Computed values

Q: What does HISS give for O-site N near the a-Al₂O₃/a-InGa₃Zn₂O₈ interface (2.5 Å into the amorphous InGa3Zn2O8 from interface 1, at a site bonded to 2 Ga + 2 Zn) (remark: one site in one model; includes a wider rearrangement of the stack; the same calculation in HSE06 missed its lab check)?
A: The effective correlation energy U_eff at charge state 0 is -0.09 eV.

Task: estimate the DFT-r2SCAN result for Be at the Cu(111)/β-Si₃N₄(0001) coincidence interface (substituting on the most open Cu site, one solute atom per 0.50 nm², matched at 9:1 surface cells, rotated by 0°, Si3N4 strained by -0.3% and -0.3%) (remark: not checked against measurements; an idealized interface, with no sites tried inside the Si3N4).
Answer: dopant or impurity segregation energy, bulk Cu substitutional site as zero (negative if trapped) 0.02 eV